Computed values

We ran r2SCAN on La4N2S in #12 and found that its interband ε2 (3 eV) is 4.8 and its interband ε2 (5 eV) is 7.8. We ran r2SCAN on AlFeMoLi in #216 and found that its interband ε2 (0.5 eV) is 0.22, its interband ε2 (0.75 eV) is 10, its interband ε2 (1 eV) is 33, its interband ε2 (1.25 eV) is 72, its interband ε2 (1.5 eV) is 71 and its interband ε2 (2 eV) is 35.